Compound & Case & Theory & Remark & Result \\
\hline
clean molybdenum (110) surface & reaction [C4H9S]* + GaCl3 → Cl* + [C4H9S]GaCl2* at a full inhibitor layer of butanethiol (bound by BuSH → C4H9S* + ½ H2; 5.9 per nm²), 1.54 nm² cell, gas at 10 Pa & transition-state theory on optB88-vdW//r2SCAN+rVV10 & not checked against measurements; from a constrained structure, not a true saddle; the top may be a constrained point on the way into the layer; with estimated vibrations & log10(r$_{net}$ / s⁻¹) per site at 150 °C, competing reactions neglected -17.1; log10(r$_{net}$ / s⁻¹) per site at 250 °C, competing reactions neglected -13.9; log10(r$_{net}$ / s⁻¹) per site at 350 °C, competing reactions neglected -11.6 \\
methylated amorphous SiO2 (a model of SiOCH), with 2.8 Si-CH3 and 1.4 OH per nm² & reaction O-[C3H9Si]* + Ru(EtCp)2 → O-Ru(EtCp)* + [C3H9Si]EtCp (Ru(EtCp)2 = bis(ethylcyclopentadienyl)ruthenium) at a full inhibitor layer of (dimethylamino)trimethylsilane (bound by SiMe3(NMe2) + H* → SiC3H9* + C2H7N; 0.7 per nm²), 1.45 nm² cell, gas at 10 Pa & transition-state theory on HSE06-D3(BJ)//r2SCAN+rVV10 & not checked against measurements; a higher saddle may lie on the way; from a constrained structure, not a true saddle; one patch of a glass that a learned potential made; the slab may have a lower form; with estimated vibrations & log10(r$_{net}$ / s⁻¹) per site at 150 °C, competing reactions neglected -40.4; log10(r$_{net}$ / s⁻¹) per site at 250 °C, competing reactions neglected -32.9; log10(r$_{net}$ / s⁻¹) per site at 350 °C, competing reactions neglected -27.8 \\
amorphous TiO2 with 4.1 OH per nm² & reaction [C4H9S]* + MoCl5 → Cl* + [C4H9S]MoCl4 at a full inhibitor layer of butanethiol (bound by BuSH + OH* → C4H9S* + H2O; 2.7 per nm²), less one molecule per cell,, 1.46 nm² cell, gas at 10 Pa & transition-state theory on rev-vdW-DF2//r2SCAN+rVV10 & not checked against measurements; from a constrained structure, not a true saddle; in the adsorbed product the ligand only bridges to the surface; one patch of a glass that a learned potential made; the products lie above the transition state; the separated products may be too high; with estimated vibrations & log10(r$_{net}$ / s⁻¹) per site at 250 °C, competing reactions neglected 4.1; log10(r$_{net}$ / s⁻¹) per site at 400 °C, competing reactions neglected 4.1; log10(r$_{net}$ / s⁻¹) per site at 550 °C, competing reactions neglected 4.0 \\
amorphous Al$_2$O$_3$ with 7.2×10¹⁴ OH/cm² & reaction [C2H5O]* + Mo(PhEt)2 → [C2H5O]Mo(PhEt)* + PhEt (Mo(PhEt)2 = bis(ethylbenzene)molybdenum) at a full inhibitor layer of ethanol (bound by EtOH + OH* → C2H5O* + H2O; 5.4 per nm²), less one molecule per cell,, 1.11 nm² cell, gas at 10 Pa & transition-state theory on HSE06-D3(BJ)//r2SCAN+rVV10 & not checked against measurements; crowded by its periodic images; from a constrained structure, not a true saddle; one patch of a glass that a learned potential made; the separated products may be too high; the slab has a lower form; the top may be a constrained point on the way into the layer; with estimated vibrations & log10(r$_{net}$ / s⁻¹) per site at 150 °C, competing reactions neglected -28.7; log10(r$_{net}$ / s⁻¹) per site at 250 °C, competing reactions neglected -23.7; log10(r$_{net}$ / s⁻¹) per site at 350 °C, competing reactions neglected -20.3 \\
(110) face of silicon in which every outermost atom carries one hydrogen atom & reaction B2H6 → B2H5* + H* (opening one of the surface's Si-Si bonds), 1.25 nm² cell, gas at 10 Pa & transition-state theory on rev-vdW-DF2//r2SCAN+rVV10 & this method missed its lab check on sticking probabilities; with estimated vibrations & log10(r$_{net}$ / s⁻¹) per site at 150 °C, competing reactions neglected -27.2; log10(r$_{net}$ / s⁻¹) per site at 250 °C, competing reactions neglected -21.6; log10(r$_{net}$ / s⁻¹) per site at 350 °C, competing reactions neglected -17.9; log10(r$_{net}$ / s⁻¹) per site at 450 °C, competing reactions neglected -15.4 \\
amorphous Ta$_2$O$_5$ with 4.7×10¹⁴ OH/cm² & reaction [C4H9O3P]H* + Ru(EtCp)2 → [C4H9O3P]Ru(EtCp)* + EtCpH (Ru(EtCp)2 = bis(ethylcyclopentadienyl)ruthenium) at a full inhibitor layer of butylphosphonic acid (bound by BuPO3H2 + OH* → PC4H10O3* + H2O; 4.7 per nm²), less one molecule per cell,, 1.27 nm² cell, gas at 10 Pa & transition-state theory on rev-vdW-DF2//r2SCAN+rVV10 & not checked against measurements; from a constrained structure, not a true saddle; one patch of a glass that a learned potential made; the reference layer relaxed to a lower form; the separated products may be too high; the slab has a lower form; with estimated vibrations & log10(r$_{net}$ / s⁻¹) per site at 150 °C, competing reactions neglected -17.7; log10(r$_{net}$ / s⁻¹) per site at 250 °C, competing reactions neglected -13.4; log10(r$_{net}$ / s⁻¹) per site at 350 °C, competing reactions neglected -10.6 \\
a-Si$_3$N$_4$ surface bearing 4.3 NH$_2$ groups and 4.3 NH groups per nm² & reaction [C5H7O2]* + Ru(chd)(CO)3 → [C5H7O2]Ru(chd)(CO)2* + CO (Ru(chd)(CO)3 = tricarbonyl(1,3-cyclohexadiene)ruthenium) at a full inhibitor layer of acetylacetone (enol) (bound by Hacac + NH2* → C5H7O2* + NH3; 3.4 per nm²), 1.16 nm² cell, gas at 10 Pa & transition-state theory on HSE06-D3(BJ)//r2SCAN+rVV10 & not checked against measurements; its edge-sharing tetrahedra may be unusually reactive; no saddle was found; one patch of a glass that a learned potential made; the products lie above the transition state; the slab has a lower form; with estimated vibrations & log10(r$_{net}$ / s⁻¹) per site at 150 °C, competing reactions neglected -9.1; log10(r$_{net}$ / s⁻¹) per site at 250 °C, competing reactions neglected -7.4; log10(r$_{net}$ / s⁻¹) per site at 350 °C, competing reactions neglected -6.2 \\
amorphous HfO$_2$ with 6.7×10¹⁴ OH/cm² & reaction O-H* + SiMe(NMe2)3 → O-SiMe(NMe2)2* + HNMe2 (SiMe(NMe2)3 = tris(dimethylamino)(methyl)silane), 1.19 nm² cell, gas at 10 Pa & transition-state theory on rev-vdW-DF2//r2SCAN+rVV10 & this method missed its lab check on sticking probabilities; one patch of a glass that a learned potential made & log10(r$_{net}$ / s⁻¹) per site at 150 °C, competing reactions neglected -6.3; log10(r$_{net}$ / s⁻¹) per site at 250 °C, competing reactions neglected -5.9; log10(r$_{net}$ / s⁻¹) per site at 350 °C, competing reactions neglected -5.7; log10(r$_{net}$ / s⁻¹) per site at 450 °C, competing reactions neglected -5.5 \\
clean ruthenium (0001) surface & reaction HfCp(NMe2)3 → C11H22HfN3* + H* (by C-H scission; HfCp(NMe2)3 = (cyclopentadienyl)tris(dimethylamido)hafnium) at a full inhibitor layer of trimethoxy(propyl)silane (bound by Si(nPr)(OMe)3 → SiC6H15O3* + ½ H2; 1.9 per nm²), 1.57 nm² cell, gas at 10 Pa & transition-state theory on rev-vdW-DF2//r2SCAN+rVV10 & not checked against measurements; an unconfirmed saddle; assumes that the H is carried off; the inhibitors move aside, over an unknown barrier; with estimated vibrations & log10(r$_{net}$ / s⁻¹) per site at 150 °C, competing reactions neglected -19.9; log10(r$_{net}$ / s⁻¹) per site at 250 °C, competing reactions neglected -17.5; log10(r$_{net}$ / s⁻¹) per site at 350 °C, competing reactions neglected -15.7 \\
clean tungsten (110) surface & reaction C4H11OSi* → CH3* + C3H8OSi* at a full inhibitor layer of methoxytrimethylsilane (bound by SiMe3(OMe) → SiC4H11O* + ½ H2; 2.7 per nm²), 1.48 nm² cell & transition-state theory on r2SCAN+rVV10 & this method missed its lab check on layers' densities and losses; a product that is written as adsorbed lies loose; other bonds change too; some of the layer's molecules broke further as it was packed; the product can fall back, so it assumes a further step that takes 1 s; the products may lie far above their lowest places & log10(r$_{net}$ / s⁻¹) per site at 150 °C, competing reactions neglected -2.9; log10(r$_{net}$ / s⁻¹) per site at 250 °C, competing reactions neglected -2.3; log10(r$_{net}$ / s⁻¹) per site at 350 °C, competing reactions neglected -1.9; log10(r$_{net}$ / s⁻¹) per site at 450 °C, competing reactions neglected -1.7 \\
bare Pt(111) & reaction Mo(NtBu)2(NMe2)2 → Mo(NtBu)2(NMe2)* + NMe2* (Mo(NtBu)2(NMe2)2 = bis(tert-butylimido)bis(dimethylamido)molybdenum), 1.07 nm² cell, gas at 10 Pa & transition-state theory on optB88-vdW//r2SCAN+rVV10 & r2SCAN+rVV10 missed its lab check on sticking probabilities; its electronic state is in doubt; the product can fall back, so it assumes a further step that takes 1 s; the saddle may be that of another motion & log10(r$_{net}$ / s⁻¹) per site at 150 °C, competing reactions neglected 2.8; log10(r$_{net}$ / s⁻¹) per site at 250 °C, competing reactions neglected 2.4; log10(r$_{net}$ / s⁻¹) per site at 350 °C, competing reactions neglected 2.1; log10(r$_{net}$ / s⁻¹) per site at 450 °C, competing reactions neglected 1.9 \\
clean TiN(100) surface & reaction [CHO2]* + Ru(tmm)(CO)3 → [CHO2]Ru(tmm)(CO)2* + CO (Ru(tmm)(CO)3 = tricarbonyl(trimethylenemethane)ruthenium) at a full inhibitor layer of HCOOH (bound by HCOOH → CHO2* + ½ H2; 5.6 per nm²), less one molecule per cell,, 1.78 nm² cell, gas at 10 Pa & transition-state theory on r2SCAN+rVV10 & not checked against measurements; with estimated vibrations & log10(r$_{net}$ / s⁻¹) per site at 150 °C, competing reactions neglected -13.6; log10(r$_{net}$ / s⁻¹) per site at 250 °C, competing reactions neglected -11.4; log10(r$_{net}$ / s⁻¹) per site at 350 °C, competing reactions neglected -9.9 \\